Simulation summary

Compound & Case & Functional & Remark & net Mo deposition per ALD cycle at 200 °C [atoms/nm²] \\
\hline
thermal ALD of Mo on Mo(110) using Mo(C6H6)(CO)3 and (CH3)2NNH2 & doses: 10 Pa for 2 s then 100 Pa for 10 s, with 5 s purges & a mean-field microkinetic model on rev-vdW-DF2 (worse than guessing on published processes) & this model missed its lab check; the model has no sink for the precursor's carbon, so any that stays limits growth; no growth of Mo, with solid C favoured; that may be false, as this functional puts deposition too far uphill; not yet steady & 0.0077 \\